NiZnAs2Te2 (Pmn21), (100) surface, 4.3 Å film by DFT-r2SCAN => electron affinity 4.38 eV
quartz (SiO2) (P3221), (0001) surface, 9.1 Å film by PBE+D3(BJ) => electron affinity 4.71 eV [lab value: SiO2 (amorphous): electron affinity 0.9 eV (300 K, approximate)]
Be2Cd3S4Te (I-4m2), (100) surface, 5.8 Å film by r2SCAN+D3(BJ) => electron affinity 4.03 eV
GeBi2Te4, 2D sheet by DFT-r2SCAN (remark: doubtful) => electron affinity 4.20 eV
rock-salt PbTe, (001) surface, 9.8 Å film by DFT-HSE06 => electron affinity 3.62 eV [lab value: PbTe (cubic, Fm-3m): electron affinity 4.6 eV (298 K)]
baddeleyite (ZrO2), (001) surface, 5.2 Å film by DFT-PBEsol => electron affinity 3.16 eV [lab value: ZrO2 (phase not stated): electron affinity 2.5 eV]
Cs2FI (R-3m), (11-20) surface, 4.8 Å film by DFT-PBE => electron affinity 1.54 eV
Ir2SbAsS2 (P21), (001) surface, 17.7 Å film by DFT-PBE => electron affinity 4.49 eV
MoSeTe (R3m), 2D sheet, 3 layers by PBE+D3(BJ) (remark: doubtful) => electron affinity 3.43 eV
Sc4GaN5 (C2/m), (110) surface, 11.9 Å film by DFT-PBEsol => electron affinity 2.87 eV
BaSrF2I2 (P21/m), (010) surface, 9.1 Å film by DFT (LDA) => electron affinity 2.12 eV
chalcopyrite MgSnAs2, (110) surface, 6.5 Å film by revPBE+D3(BJ) => electron affinity 4.49 eV
rock-salt SrS (Fm-3m), (001) surface, 14.9 Å film by DFT-r2SCAN => electron affinity 1.91 eV
CdSbSe3, neutral Se vacancy in a sheet, 30-atom cell by PBE0@PBE (remark: doubtful) => electron affinity 4.17 eV
4H-SiC (P63mc), (10-10) surface, 8.0 Å film, hydrogen-capped by DFT-PBEsol => electron affinity 2.37 eV
GaAl2P3 (P3m1), (11-20) surface, 5.8 Å film by HSE06@PBE => electron affinity 4.85 eV
Ta2O5 (Pmmn), (010) surface, 6.6 Å film by DFT-PBEsol => electron affinity 3.85 eV [lab value: Ta2O5 (phase not stated): electron affinity 3.3 eV]
CuPt-type InGaAs2, (11-20) surface, 8.3 Å film by DFT-PBEsol => electron affinity 3.95 eV
diamond cubic Si (Fd-3m), (110) surface, 7.7 Å film, hydrogen-capped by rev-vdW-DF2 => electron affinity 3.71 eV
chalcopyrite MgSiAs2 (I-42d), (110) surface, 6.3 Å film by PBEsol+D3(BJ) => electron affinity 4.73 eV
AgGaTe2 (I-42d), (110) surface, 4.4 Å film by DFT-PBE => electron affinity 3.40 eV
Sn2PtS3Se3, neutral S-on-Sn antisite (next to 3 S and 3 Se) in a sheet, 27-atom cell by DFT-PBE (remark: doubtful) => electron affinity 4.62 eV
Li2PdO2 (Immm), (010) surface, 5.7 Å film by DFT-PBE => electron affinity 3.13 eV
rock-salt BaS (Fm-3m), (110) surface, 11.4 Å film by PBE+D3(BJ) => electron affinity 2.11 eV [lab value: BaS (cubic, Fm-3m): electron affinity 0.84 eV (800 K)]
W2S3Se (Cm), 2D sheet, 2 layers by HSE06@PBE (remark: doubtful) => electron affinity 4.00 eV
rock-salt LiI, (110) surface, 6.3 Å film by HSE06@PBE => electron affinity 1.99 eV [lab value: LiI (Fm-3m): electron affinity 1.4 eV]
gray tin (Sn), (110) surface, 14.1 Å film, hydrogen-capped by WC => electron affinity 4.33 eV
InGaAlN3 (P21), (100) surface, 14.7 Å film by PBE+D3 => electron affinity 4.03 eV
Cd2HgF6 (Immm), (100) surface, 5.8 Å film by DFT-PBEsol => electron affinity 5.18 eV
1T-HfSe2 (P-3m1), sheet, 5 layers by PBE+D3(BJ) => electron affinity 5.10 eV
In3P2As (P3m1), (11-20) surface, 6.3 Å film by DFT-PBE => electron affinity 4.58 eV
delafossite AgInO2 (R-3m), (11-20) surface, 9.9 Å film by LAK => electron affinity 4.36 eV